Simulation summary

A hydroxyl's O at interstitial H (charge +1) in low-density non-crystalline InGaZnO4 (mass density 5.24 g/cm³) was studied in r2SCAN with a full core hole (remark: such values missed their lab check; a learned potential made the glass; some sites aren't minima in HSE06; some sites include a lasting rearrangement of the glass), where its shift in the centre of gravity of the O K-edge absorption with respect to the same atom in the absence of the defect, mean across the 3 sites with 1 In and 1 Ga bonded neighbours equals 1.01 eV and its shift in the centre of gravity of the O K-edge absorption with respect to the same atom in the absence of the defect, mean across the 3 sites with 1 In and 2 Zn bonded neighbours equals 0.68 eV.